Computed values

Q: What does ωB97M-V/SMD//B3LYP-D4 with no outer waters give for the Ru(SO$_{4}$)$_{2}$(H$_{2}$O)$_{4}$²⁻ ion in water solution (octahedral, singlet, ligand bound by 2 sulfuryl O; ligand, in any protonation state: sulfate)?
A: The Wiberg bond index between Ru and the ligand's sulphuryl O is 0.32, the smallest Wiberg bond order among the Ru–OH2 bonds is 0.28 and the maximum ruthenium–water bond order (Wiberg) is 0.29.

Q: What does harmonic transition-state theory on r²SCAN+rVV10//rev-vdW-DF2 give for the reaction Ir(CH2CHCHCH2)(Cp)* → Ir(Cp)* + CH2CHCHCH2* on Ir(111) precovered with 1.9 (Cp) per nm² (1.61 nm² cell) (remark: the same calculation in rev-vdW-DF2 missed its lab check on clean surfaces' barriers; the layer has a lower arrangement that the search missed; DFT didn't follow the whole path; may be too fast, as any rise to the separated fragments isn't counted)?
A: The log10 of the rate constant of the forward reaction in s⁻¹ at 200 °C is 0.1, the log10 of the rate constant of the forward reaction in s⁻¹ at 300 °C is 2.5, the log10 of the rate constant of the forward reaction in s⁻¹ at 400 °C is 4.2 and the log10 γ (reaction probability per gas-phase collision with the surface, no blocking by the layer, 300 °C) is -5.8.

Q: What does PBE0-D3(BJ)/SMD//B3LYP-D4 give for the aqueous cleavage of the Ge-O bond of Ge(SiH3)3-OH (a cluster model of SiGe) by HF2⁻ (3 further explicit waters, etchant at 1 mol/L, associative path) (remark: this method missed its lab check)?
A: The ΔG$_{RC}$ relative to isolated reactants (T = 25 °C) is 18.9 kJ mol⁻¹, the free energy of activation from the separated reactants to the first transition state at 25 °C (Ge–F bond formation with 2 hydrogen transfers) is 52.2 kJ mol⁻¹, the ΔG(INT) vs. separated reactants (adduct, 25 °C) is 29.9 kJ mol⁻¹ and the ΔG$_{PC}$ relative to isolated reactants (T = 25 °C) is 8.8 kJ mol⁻¹.

Q: What does DFT-r2SCAN give for tetragonal (P42/nmc) Hf$_{0.5}$Zr$_{0.5}$O$_{2}$:Mg with Mg at a cation-site fraction of 6.25% and compensating V_O at an O-site fraction of 3.12% (clamped to the polar phase's (111) plane at -2% biaxial strain, in its own lowest orientation, one quasi-random Hf15Zr15Mg2O62 cell) (remark: not checked against measurements; the tetragonal cell is distorted, and is tetragonal only on average)?
A: The direction-averaged optical permittivity is 4.71.

Q: What does DFT-r2SCAN give for SiO2 (space group P42/mnm) (rutile-type structure, in tension along [001], other stresses relaxed) (remark: past the first instability in r2SCAN)?
A: The elastic strain energy per atom under a tensile strain of 32.5% is 741.5 meV/atom.

Task: estimate the PBEsol on r²SCAN geometries result for one extra Sr atom in porous carbon-doped silicon oxide (SiCOH) with two methyl groups for each three Si (charge 0, mean over cells' lowest sites) (remark: not checked against measurements; the glass is a bond-switching model).
Answer: E$_{sol}$ (ref. bulk Sr) 0.00 eV and E$_{sol}$ vs. isolated Sr atom -1.81 eV

Task: estimate the HSE06 ΔSCF on r²SCAN geometries result for Ag on Ti's site in tetragonal SrTiO3 (space group I4/mcm) (charge +1, atom: Ag with 6 O at 1.98 Å, part of the defect) (remark: such values missed their lab check, which had only other elements; metastable, as the same atoms form a lower defect).
Answer: Ag 3d core-level shift with respect to Ag_Ti in the -3 charge state 6.26 eV

Q: What does PBE0-D3(BJ)/SMD//B3LYP-D4 give for Sn–O bond cleavage in Sn(OH)$_{3}$-OSn(OH)$_{3}$ (a cluster model of SnO$_{2}$) by HF$_{2}$⁻ in aqueous solution (2 further explicit waters, etchant at 1 mol/L, an alternative to the lowest path found, a path on which the metal first binds the new group) (remark: this method missed its lab check; the metal has fewer neighbors than in many solids, so may react far more easily than its film; the metal may hold too few waters; ωB97M-V's barriers on metals are below measured ones; forms with a further bridge, which can be much lower, were left out)?
A: The largest free energy barrier at 25 °C measured from the reactants or any preceding minimum is 51.6 kJ mol⁻¹.

Task: estimate the DFT-r2SCAN result for I at the As position (I$_{\mathrm{As}}$) in luzonite-type Ga$_{0.75}$Al$_{0.25}$As (an ordered alloy).
Answer: d$_{NN}$(I–Al) at q = 0 2.70 Å and I off-site displacement, q = 0 0.09 Å

Q: What does harmonic transition-state theory on r²SCAN+rVV10//rev-vdW-DF2 give for the Co(CO)$_{3}$(NO)* → Co(CO)$_{3}$* + NO* step on a mixed Al/Co-terminated CoAl(110) slab carrying 2.2 co-adsorbed CH$_{3}$CH(CH$_{2}$)CH$_{3}$ per nm² (0.91 nm² cell) (remark: the same calculation in rev-vdW-DF2 missed its lab check on clean surfaces' barriers; an adsorbed state may be short-lived; it may split as it lands; the layer rearranges into a higher form than its reference, and a lower one may exist; the barrier may be far too high, as the top wasn't joined to the reactant; no saddle, as the path falls straight to the products; the slab's lower magnetic state isn't used; may be too fast, as any rise to the separated fragments isn't counted)?
A: The log10 of the rate constant of the forward reaction in s⁻¹ at 200 °C is 7.4, the log10 of the rate constant of the forward reaction in s⁻¹ at 300 °C is 8.3 and the log10 of the rate constant of the forward reaction in s⁻¹ at 400 °C is 8.8.

Task: estimate the PBE0-D3(BJ)//ωB97X-D3(BJ) result for the gas-phase ion-pair formation e⁻ + Si(NMe2)3(OiPr) → Si(NMe2)2(OiPr)⁻ + NMe2⁺ (rearranged) + e⁻ (remark: not checked against measurements).
Answer: minimum energy thermochemically required for the reaction at 0 K 8.91 eV

Q: What does PBEsol on r²SCAN+rVV10 geometries give for a freestanding (111)-oriented ZrO$_{2}$ thin film 6 cation layers thick, cut from the ferroelectric orthorhombic Pca2_1 phase (polar axis c, with 1 × (OH⁻ added on the positive face and H⁺ added on the negative face), doped with 1 Si for Zr per 46 Å² cell, dopants in the outermost cation layer at the polarization's positive face) (remark: the same calculation in r2SCAN+rVV10 missed its lab check)?
A: The segregation energy relative to the film center (negative = favorable) is -1.420 eV per Si.